First-principles data

## CdGe$_{0.75}$Si$_{0.25}$P$_{2}$ (I-42d, #122), randomly mixed alloy
HSE06 results
calculated gap bowing: 0.31 eV

## LiAlB$_{2}$O$_{5}$ (C2/c, #15), at T = 300 K
r2SCAN results
lattice thermal conductivity (a): 2.7 W/(m K)
lattice thermal conductivity (b): 2.8 W/(m K)
lattice thermal conductivity (c): 3.6 W/(m K)

## Co$_{2}$Ni$_{9}$Ir (P4/mmm, #123)
r2SCAN with spin–orbit coupling results
magnetic anisotropy constant: -2.09 MJ/m³
magnetic anisotropy energy: -0.16 meV per magnetic atom

## Ru2MnSi (P4/mmm)
r2SCAN with spin–orbit coupling results
orbital moments (spins along a, Ru): 0.014 μB
orbital moments (spins along a, Mn): 0.027 μB

## FePd$_{5}$Cu$_{4}$ (P4/mmm, #123)
r2SCAN with spin–orbit coupling results
orbital moments (spins along c, Fe): 0.054 μB
orbital moments (spins along a, Fe): 0.043 μB

## GeTa$_{2}$O$_{6}$ (Cc, #9), W$_{\mathrm{Ta}}$ defect, at (0.33, 0.25, 0.03) on Wyckoff site 4a, growth optimized to form this defect
r2SCAN with HSE06 band edges results
formation energy with Fermi level at valence band top (charge +1): -1.21 eV
formation energy with Fermi level at valence band top (charge 0): 1.04 eV
formation energy with Fermi level at valence band top (charge -1): 3.71 eV

## BiAsS$_{3}$ (Pnma, #62)
HSE06 with spin–orbit coupling results
undoped carriers of each sign (600 K): 5.3e+14 per cm³

## Ba5AgIn2 (I4/mcm)
r2SCAN results
field gradient's asymmetry (Ag): 0.00

## BiMn$_{2}$O$_{2}$(PO$_{4}$) (Pnma, #62), at T = 300 K
r2SCAN+U results
lattice thermal conductivity (a): 1.4 W/(m K)
lattice thermal conductivity (b): 2.9 W/(m K)
lattice thermal conductivity (c): 1.6 W/(m K)

## CsMo$_{6}$Se$_{7}$ (R-3, #148)
r2SCAN results
bulk over shear modulus: 3.43
transverse sound speed: 1.28 km/s
mean sound speed: 1.44 km/s
Debye temperature: 148 K

## LaMg3Bi3 (R-3), Bi vacancy
DD-RSH-CAM results
remark: further charges may be stable
transition level above valence band (+1/0): 0.73 eV
transition level below conduction band (+1/0): 0.20 eV

## Ag$_{6}$Zn$_{3}$F$_{14}$ (P3, #143)
r2SCAN shifted to the HSE06 gap results
direct absorption at 589 nm: 14 per μm

## o-HfO$_{2}$ (Pca2$_{1}$, #29), Pd$_{\mathrm{Hf}}$ defect
r2SCAN with HSE06 band edges results
transition level above valence band (-1/-2): 2.92 eV
transition level below conduction band (-1/-2): 3.16 eV
transition level above valence band (-2/-3): 3.90 eV
transition level below conduction band (-2/-3): 2.18 eV
transition level above valence band (-3/-4): 4.31 eV
transition level below conduction band (-3/-4): 1.78 eV

## BaFeB (P4/nmm)
r2SCAN with spin–orbit coupling results
magnetic anisotropy constant: 0.42 MJ/m³
magnetic anisotropy energy: 0.17 meV per magnetic atom

## Y5Fe2B6 (R-3m)
r2SCAN results
electrons outside the atoms per formula unit: 0.15

## Sc$_{4}$FeGa$_{3}$ (P4/mmm, #123)
r2SCAN results
universal anisotropy index: 1.7

## cubic MgPd(100) contact on sillenite Bi$_{12}$SiO$_{20}$(100)
r2SCAN+rVV10 with HSE06 band edges results
remark: this method failed a lab check: a barrier's change between two metals on one substrate
electron barrier: 0.42 eV

## Cu$_{2}$CdSiTe$_{2}$S$_{2}$ (Fmm2, #42)
r2SCAN results
rms displacement along one axis at 298 K (Cu): 0.136 Å
rms displacement along one axis at 298 K (Cd): 0.137 Å
rms displacement along one axis at 298 K (Si): 0.093 Å
rms displacement along one axis at 298 K (Te): 0.104 Å
rms displacement along one axis at 298 K (S): 0.103 Å

## MnTiVSe2S2 (Cm)
r2SCAN with spin–orbit coupling results
orbital moments (spins along [−0.06 0.04 1], Mn): 0.017 μB
orbital moments (spins along [−0.06 0.04 1], Ti): -0.002 μB
orbital moments (spins along [−0.06 0.04 1], V): -0.016 μB
orbital moments (spins along [0.15 1 0.17], Mn): 0.011 μB
orbital moments (spins along [0.15 1 0.17], Ti): 0.002 μB
orbital moments (spins along [0.15 1 0.17], V): -0.014 μB

## amorphous Zr$_{18.18}$Al$_{18.18}$O$_{63.64}$ (at.%), Cr$_{\mathrm{Al}}$ defect, average over sites
HSE06 results
remark: this method missed its lab check; a learned potential made the glass; only 1 of 6 sites gave a value
vertical level above valence band (charge +3 to +2): 2.98 eV
vertical level below conduction band (charge +3 to +2): 2.46 eV

## Zr3Pt4Sb4 (I-42m)
HSE06 with spin–orbit coupling results
undoped conductivity over relaxation time (a, 600 K): 1.6e-05 ×10¹⁸ per Ω m s

## Ti$_{3}$FeAs$_{2}$ (P-4m2, #115)
r2SCAN with spin–orbit coupling results
orbital moments (spins along c, Fe): 0.043 μB
orbital moments (spins along a, Fe): 0.046 μB

## Ca2HgUS6 (R3)
r2SCAN+rVV10 results
field gradient Vzz (Hg): 55.5 ×10²¹ V/m²
field gradient's asymmetry (Hg): 0.00
quadrupole coupling size (Hg): 519 MHz
highest NQR line (Hg): 259 MHz

## AgCuAl$_{2}$O$_{4}$ (P-6m2, #187), Si$_{\mathrm{Al}}$ defect, under the most favorable growth conditions for the defect
r2SCAN with HSE06 band edges results
remark: further charges may be stable
formation energy with Fermi level at valence band top (charge +1): 0.52 eV

## Mg$_{5}$Pt$_{2}$Ag (Pbam, #55)
r2SCAN results
field gradient Vzz (Pt): 3.61 ×10²¹ V/m²
field gradient's asymmetry (Pt): 0.25
field gradient's asymmetry (Ag): 0.81

## R-3m GeSb2Te4(0001) on P-3m1 CaI2(0001)
r2SCAN+rVV10 with HSE06 band edges results
remark: this method missed its lab check
conduction offset (film less substrate): -1.97 eV

## Sm$_{3}$Au$_{3}$Bi$_{4}$ (I-43d, #220)
r2SCAN+rVV10 results
field gradient Vzz (Au): -0.33 ×10²¹ V/m²
field gradient's asymmetry (Au): 0.00
quadrupole coupling size (Au): 4.34 MHz
highest NQR line (Au): 2.17 MHz

## La2FeNi3As4 (P-4m2)
r2SCAN results
energy above hull: 36 meV/atom

## Li$_{5}$TlO$_{4}$ (P4$_{2}$/nmc, #137), Tl$_{\mathrm{Li}}$ defect, 8f site at (0.12, 0.88, 0.25), most favorable growth conditions for the defect
r2SCAN with HSE06 band edges results
remark: further charges may be stable
formation energy with Fermi level in mid gap: 0.47 eV

## OsRuRbO6 (Imma)
r2SCAN results
field gradient's asymmetry (Ru): 0.20

## Ti$_{2}$CoPt (P2/m, #10)
r2SCAN with spin–orbit coupling results
orbital moments (spins along [1 0 −0.06], Co): 0.045 μB
orbital moments (spins along [1 0 −0.06], Pt): -0.001 μB
orbital moments (spins along [0.45 0 1], Co): 0.044 μB
orbital moments (spins along [0.45 0 1], Pt): 0.006 μB

## Pt2ZnAl2 (P-3m1)
r2SCAN results
field gradient Vzz (Pt): -7.45 ×10²¹ V/m²
field gradient's asymmetry (Pt): 0.00